Simulation summary

[HSE06+D3(BJ)] C2H6Cu (No. 14): density of states within about 0.4 eV of the Fermi level = 0.069 states/eV per atom
[PBEsol] Nb4Co3Ni3Ga2 (No. 6): density of states within about 0.4 eV of the Fermi level = 1.148 states/eV per atom